{"formula": "K3Ca2As3", "sg": "I4cm", "case": "temperature: 300", "xc": "Boltzmann equation in PET-MAD, on a structure that the potential relaxed and DFT didn't", "isotropic average of the lattice thermal conductivity κ_l at 300 K from MLP-based BTE calculations [W/mK]": 0.76, "phonon thermal conductivity in the direction of highest conductivity at 300 K from Boltzmann transport calculations with an ML potential [W/mK]": 0.86, "MLIP-BTE phonon thermal conductivity at 300 K, minimised over all directions [W/mK]": 0.55, "max-to-min anisotropy ratio of the phonon thermal conductivity at 300 K from BTE calculations with a machine-learned force field": 1.55, "average lattice thermal conductivity without isotope scattering at 300 K from the Boltzmann transport equation with a machine-learned interatomic potential [W/mK]": 0.76, "mean relative phonon linewidth at 300 K (BTE, machine-learning potential) [%]": 4.9}
{"formula": "KGaAsH", "sg": "P3m1", "xc": "DFT-r2SCAN", "crystal density [g cm⁻³]": 3.62, "E_compound − E_competing phases [meV per atom]": -37, "cohesive energy per atom [eV/atom]": 2.73}